Calculations on a Bi-for-Hf substitution in monoclinic hafnia (net spin 1 μB at charge 0 and 0 μB at charge -1) with DD-r2SCAN (remark: one charge is never the lowest (negative U); the host also self-traps holes; such values missed their lab check) yield a vertical photoluminescence energy for hole capture at charge -1 of 1.46 eV and a vertical valence-band-to-defect transition energy, initial charge 0 of 3.39 eV.
Calculations on MoF6* → MoF5* + F* on Mo(110) with 7.1 × 10¹⁴ F atoms/cm² present beforehand (1.12 nm² cell) with rev-vdW-DF2 (remark: this method missed its lab check on clean surfaces' barriers; the layer rearranges into a higher form than its reference, and a lower one may exist; an adsorbed state may be short-lived; no saddle, as the path falls straight to the products; further bonds break past the saddle; the top lies below the separated reactants or products) yield an activation energy along the proposed path, from the adsorbed reactant of -0.03 eV.